First-principles data

Formula, Space group, Case, Theory, Remark, Result
L21 Co2FeAl, -, under biaxial strain of +2.4% in the (110) plane, WC, -, volume 11.6 Å³/atom
Cd2ZnS2Se, P3m1, -, PET-MAD-S 1.6 (machine-learned potential), without LO-TO splitting, highest optical phonon frequency at Γ 305 cm^-1
Cu4NiSi2S7, C2, -, GGA-PBEsol, -, electronic density of states near the Fermi level (within about 0.4 eV) 0.454 states/eV per atom; spin polarization near the Fermi level -17.54 %; highest spin magnetic moment among all atomic sites 0.688 μB
HfTiZr2Ta4Ge4, P4mm, under uniaxial strain of +2% in the [100] direction, PET-MAD-S 1.6 (machine-learned potential), -, total energy per atom referenced to zero strain -0.485 meV/atom; axial stress under uniaxial loading (tensile positive) -0.162 GPa
WFe2Ni, P4/mmm, -, PBEsol+SOC, -, calculated band-gap energy 0.00 eV
Sc2HfZr2Co2, P1, under uniaxial strain of -2% in the [100] direction, GGA-PBEsol, -, electronic density of states near the Fermi level (within about 0.4 eV) 1.127 states/eV per atom; total energy per atom referenced to zero strain 2.256 meV/atom; axial stress under uniaxial loading (tensile positive) -1.904 GPa
C8H12Se4, P-1, -, rVV10, -, volumetric mass density 2.454 g cm⁻³; ⟨dNN⟩ 1.295 Å; a-axis lattice constant 6.547 Å; lattice parameter b 6.781 Å; lattice constant c 7.940 Å; mean first-shell distance at the Se site 1.657 Å
KRuAlH6, P312, -, GGA-PBEsol, without LO-TO splitting, highest optical phonon frequency at Γ 1928 cm^-1
sodium thioarsenate, I-42m, -, HSE06, -, calculated band-gap energy 3.47 eV
C16H22Br6F2P2Sn, P-1, -, rVV10, without LO-TO splitting, highest optical phonon frequency at Γ 3125 cm^-1
Cs2GeClBr3, Immm, "-3% biaxial strain parallel to (001), zero out-of-plane strain", PET-OMAD-S (machine-learned potential), -, total energy per atom referenced to zero strain 11.33 meV/atom; average in-plane stress (tensile positive) -1.837 GPa
Ti2Co3NiAl10, Amm2, under uniaxial strain of +0.8% in the [010] direction, HSE06, -, electronic density of states near the Fermi level (within about 0.4 eV) 0.289 states/eV per atom; total energy per atom referenced to zero strain 0.736 meV/atom; axial stress under uniaxial loading (tensile positive) 2.120 GPa
Ba2Zn7Cd, P-4m2, -, r²SCAN, -, volume 22.8 Å³/atom
V6MnCo, Cmmm, under biaxial strain of +1.5% in the (010) plane, PET-OMat-S (machine-learned potential), -, volume 12.7 Å³/atom
TiVPb2S8, P-3m1, -, HSE06+D3(BJ), -, total magnetic moment per atom 0.08 μB/atom
SrLaCu2Sn12, I4/mmm, -, r²SCAN, -, electronic density of states near the Fermi level (within about 0.4 eV) 0.464 states/eV per atom
Ti7Ni6, R-3m, under biaxial strain of +0.75% in the (0001) plane, r²SCAN, -, strain component in the direction normal to (0001) -0.698 %
D1a MoNi4, -, under uniaxial strain of +1.5% in the [110] direction, WC, -, electronic density of states near the Fermi level (within about 0.2 eV) 1.026 states/eV per atom
Cs4Cu4Tl4BiSb3, R3m, -, PET-OMat-S (machine-learned potential), -, lowest ω_opt(Γ) (< 0 if imaginary) 28.18 cm^-1
Mn3Fe2Co2, R3m, +0.5% biaxial strain in the (0001) plane, HSE06, -, calculated band-gap energy 0.00 eV
Ir3Cu7, Cm, -, GGA-PBEsol, -, mean bond length between the Ir site and its 12 nearest neighbours 2.624 Å
ZrIr7, Fm-3m, -, PET-OMat-S (machine-learned potential), -, bulk modulus B0 292 GPa
Ti2N2S, P-3m1, -, MACE-MPA-0 (machine-learned potential), -, elastic tensor component C44 67.37 GPa; Voigt-Reuss-Hill Poisson ratio ν_VRH 0.332; longitudinal sound velocity vl (polycrystalline) 7.061 km s⁻¹; S-wave velocity of the polycrystalline material 3.540 km s⁻¹; θD^el 512.9 K
Mg2CdZnTe4, I-42m, -, DD-RSH-CAM, -, calculated band-gap energy 2.73 eV